Calculated properties

| Formula | Space group | Case | Theory | Remark | Result | measured |
|---|---|---|---|---|---|---|
| Mo3Pt5 | Cmmm, #65 | - | DFT-PBEsol | without LO-TO splitting | highest phonon wavenumber at q = 0 (without LO–TO splitting) 225 cm⁻¹ | - |
| FeCu3C6N6 | P-31m, #162 | -1% (11-20) biaxial strain | DFT-PBEsol | - | near-Fermi-level density of states (DOS, window half-width ≈ 0.4 eV) 0.490 states/eV per atom; electron spin polarization in an energy window around E_F -33.79 %; maximum site-projected spin moment 0.510 μB | - |
| Ca2TaPt4Si3 | P-4m2 | - | DFT-r2SCAN | - | volume per atom 18.0 Å³ per atom | - |
| CaFeSb2O6 | R3 | on the lattice of CaFeBi2O6 | DFT-r2SCAN | - | maximum site-projected spin moment 3.680 μB; median optical excitation energy 5.292 eV | - |
| HfTa4 | Fmmm, #69 | - | DFT-r2SCAN | - | ρ 15.96 g/cm^3; mean nearest-neighbour (NN) spacing 2.844 Å; lattice constant a 3.352 Å; unit-cell edge length b 4.731 Å; length of lattice vector c 23.68 Å; Hf-site bond length averaged over the 8 nearest neighbours 2.947 Å | - |
| W3Si5C8 | P3m1, #156 | - | DFT-PBEsol | - | near-Fermi-level density of states (DOS, window half-width ≈ 0.4 eV) 0.324 states/eV per atom | - |
| C2F4 | P2_1/c, #14 | - | evGW0@r2SCAN | - | calculated E_g 9.22 eV | - |
| Hg3Zn3SSe5 | P3m1, #156 | +3.6% (0001) biaxial strain | DFT-HSE06 | - | calculated minimum vertical band gap 0.647 eV | - |
| NiAuCu2In8 | I4/mmm, #139 | - | MS-PBEl | - | ΔH_f -0.14 eV atom⁻¹ | - |
| CoPdGeSi3 | R3m | on the lattice of CoNiGeSi3 | DFT-r2SCAN | - | bulk modulus K 245 GPa | - |
| V2FeNi5 | Cmmm, #65 | - | DFT-PBEsol | - | magnetic moment 0.20 Bohr magnetons per atom | - |
| In4HgTe3 | Pmmm, #47 | - | DFT-PBEsol | - | near-Fermi-level density of states (DOS, window half-width ≈ 0.4 eV) 0.436 states/eV per atom | - |
| Zr2CoPtCu2Al2 | P-4m2, #115 | - | DFT-r2SCAN | - | volume per atom 15.1 Å³ per atom | - |
| Sn3Bi2Se6 | P-31m, #162 | - | DFT-PBEsol | - | volume per atom 28.6 Å³ per atom | - |
| HfTiRu3 | P4mm, #99 | - | DFT-PBEsol | - | volume per atom 15.1 Å³ per atom | - |
| L12 NbRu3 | - | - | PBEsol+DMFT | - | long-time d-shell moment in the paramagnet (maximum over sites) 0.159 μB; max. instantaneous d moment 1.701 μB; mass enhancement m*/m 1.204 | - |
| SnPtS3Te | P3m1, #156 | uniaxial strain ∥ [11-20]: +1.6% | DFT (LDA) | - | calculated E_g 0.00 eV | - |
| Nb3Mn5Co3Al | P3m1, #156 | - | DFT-r2SCAN | - | ΔH_f 0.01 eV atom⁻¹ | - |
| Ca3LaSe4 | Cmmm, #65 | -2.25% [010] uniaxial strain, lateral dimensions fixed | DFT-r2SCAN | - | near-Fermi-level density of states (DOS, window half-width ≈ 0.2 eV) 0.267 states/eV per atom; strain energy E_s 6.137 meV per atom; σ (uniaxial, tension positive) -3.337 GPa | - |
| Fe7Co2 | P-3m1 | - | HSEsol | - | calculated E_g 0.00 eV | - |
| U3As4 | I-43d, #220 | - | MS0 | - | calculated E_g 0.00 eV | band gap 0 eV (Th3P4 type, metallic, no gap) |
| RuAu7 | I4/mmm, #139 | - | SevenNet-0 (machine-learned potential) | doubtful | volume per atom 17.8 Å³ per atom | - |
| Ag2Te | Cmcm, #63 | - | TASK | - | calculated minimum vertical band gap 0.988 eV | - |
| Y5Ti3N8 | R-3m, #166 | uniaxial strain ∥ [1-100]: +1.6% | PET-OMat-S (machine-learned potential) | - | strain energy E_s 2.865 meV per atom; σ (uniaxial, tension positive) 4.590 GPa | - |
| Ga2O3 | Pbcn, #60 | - | DFT-PBEsol | - | ΔH_f -1.91 eV atom⁻¹ | Ga2O3 (C2/m): formation enthalpy -1105 kJ/mol |
| CoAg3Sn4 | P-3m1 | - | DFT-PBEsol | - | near-Fermi-level density of states (DOS, window half-width ≈ 0.2 eV) 0.419 states/eV per atom | - |
| tetragonal Ni3P | - | uniaxial strain ∥ [001]: -1.2% | DFT-r2SCAN | - | average Poisson strain 0.478 % | - |
| BeCu2GeS4 | I-4, #82 | -1% (001) biaxial strain | DFT-HSE06 | - | strong-absorption edge at α = 10 × 10⁴ cm⁻¹ 3.140 eV; 589 nm reflectivity 20.57 %; refractive index at 589 nm 2.660; extinction coefficient k at 589 nm 0.000; refractive index at 193 nm 2.954; extinction coefficient k at 193 nm 1.313 | - |
| Pt6Zn3Al2Ga | Cmmm, #65 | - | DFT-HSE06 | - | volume per atom 14.4 Å³ per atom | - |
| Sr3NiO4 | Pm-3m, #221 | - | DFT-HSE06 | not the ground state | calculated E_g 2.45 eV | - |
| VFe2Ni3 | P4/mmm, #123 | +1.6% (001) biaxial strain | DFT-r2SCAN | - | magnetic moment 1.18 Bohr magnetons per atom | - |
| MgCdZn2O4 | Pmm2, #25 | - | DFT-HSE06 | - | calculated minimum vertical band gap 2.300 eV | - |